DFT results

| crystal | symmetry | case | method | remark | E$_{form}$ [eV] |
|---|---|---|---|---|---|
| Ca$_3$Pt$_7$Al$_2$ | No. 12 | neutral calcium vacancy defect (16-fold site), vs. pure elements, 36 atoms/cell | r²SCAN | doubtful: a label or description may not fit the structure that was computed | 2.51 |